{"formula": "TiHfLaKO₆", "sg": "Pm, monoclinic", "case": "1/1 SL", "xc": "PBEsol", "ρ [g/cc]": 6.499, "avg. NN distance r_NN [Å]": 2.093, "cell length a [Å]": 4.023, "cell parameter along the b axis [Å]": 3.980, "unit-cell edge length c [Å]": 7.985, "lattice angle β of the conventional cell [deg]": 90.07}